Computed values

Formula  Space group  Case  Method  Remark  Result  measured
hexagonal WMo3S8  P-6m2, no. 187  -0.8% (0001) biaxial strain  GFN1-xTB (tight binding)  doubtful: it relaxed to a cell whose proportions differ from the given one's by over 8%  frequency of the lowest Γ-point optical mode (negative values denote imaginary frequencies) 14.94 cm-1  -
AsCuS2  P3m1  -  PET-OMAD-S (machine-learned potential)  -  frequency of the lowest Γ-point optical mode (negative values denote imaginary frequencies) 23.93 cm-1  -
rhombohedral In5B2N7  R3m, no. 160  -  PET-OMat-S (machine-learned potential)  -  frequency of the lowest Γ-point optical mode (negative values denote imaginary frequencies) -253.1 cm-1  -
4H-germanium carbide  -  +2% (0001) biaxial strain, out-of-plane dimension fixed  LDA  -  frequency of the lowest Γ-point optical mode (negative values denote imaginary frequencies) 123.6 cm-1  -
orthorhombic Pb2ScTaO6 (lead scandium tantalate)  Pmm2, no. 25  -  PBE  -  frequency of the lowest Γ-point optical mode (negative values denote imaginary frequencies) -77.37 cm-1; average electronic part of the relative permittivity 6.155; n_avg (long-wavelength limit, mean over directions) 2.481  Pb2ScTaO6 (perovskite): refractive index = 2.443 (single crystal, at 700 nm, prism critical angle)
tetragonal Na3VO4 (sodium orthovanadate)  I-42m, no. 121  -  PBEsol  -  frequency of the lowest Γ-point optical mode (negative values denote imaginary frequencies) 131.9 cm-1; average electronic part of the relative permittivity 2.679; n_avg (long-wavelength limit, mean over directions) 1.637; Δn (ne − no) -0.003  -
ceria (CeO2)  -  -  PET-OMat-S (machine-learned potential)  -  frequency of the lowest Γ-point optical mode (negative values denote imaginary frequencies) 261.8 cm-1  -
WZ gallium arsenide  -  +3% (0001) biaxial strain, out-of-plane dimension fixed  GFN1-xTB (tight binding)  -  frequency of the lowest Γ-point optical mode (negative values denote imaginary frequencies) 50.43 cm-1  -
ZrSSe  -  sheet  PBE  -  frequency of the lowest Γ-point optical mode (negative values denote imaginary frequencies) 104.9 cm-1  -
trigonal InGaSb2  P3m1, no. 156  -  MACE-MPA-0 (machine-learned potential)  -  frequency of the lowest Γ-point optical mode (negative values denote imaginary frequencies) 42.87 cm-1  -
NaNO2  Imm2  +0.8% uniaxial strain along [001]  MACE-MPA-0+D3(BJ) (machine-learned potential)  -  frequency of the lowest Γ-point optical mode (negative values denote imaginary frequencies) 136.2 cm-1  -
WO3  Pm-3m  -2% uniaxial strain along [001]  MACE-MPA-0 (machine-learned potential)  -  frequency of the lowest Γ-point optical mode (negative values denote imaginary frequencies) -134.7 cm-1  -
rhombohedral Ru4GeSi3  R3, no. 146  -  PET-OMAD-S+D3(BJ) (machine-learned potential)  -  frequency of the lowest Γ-point optical mode (negative values denote imaginary frequencies) 132.4 cm-1  -
Cu2WS4 (copper tungsten sulfide)  -  freestanding sheet, +1% in-plane biaxial strain  r2SCAN  -  frequency of the lowest Γ-point optical mode (negative values denote imaginary frequencies) 91.34 cm-1  -
monoclinic CdHg4ZnS6  Cm, no. 8  -  Stillinger-Weber (force field)  -  frequency of the lowest Γ-point optical mode (negative values denote imaginary frequencies) 61.03 cm-1  -
Ag2YInSe4  I-4  -  LDA  -  frequency of the lowest Γ-point optical mode (negative values denote imaginary frequencies) 20.33 cm-1  -